According to DFT (r2SCAN), a random substitutional alloy of Ti0.25Mn0.75B2 [P6/mmm] has a ΔE_mix of 42.3 meV per atom, a regular solution parameter Ω of 0.678 eV per shared site, a volumetric mass density of 5.11 g/cm3 and a V/V_Vegard − 1 of 0.8 %.

According to DFT (r2SCAN), a random substitutional alloy of AgCuZnSiS4 [Pc] has a ΔE_mix of 10.9 meV per atom, a regular solution parameter Ω of 0.174 eV per shared site, a volumetric mass density of 4.22 g/cm3 and a V/V_Vegard − 1 of -0.2 %.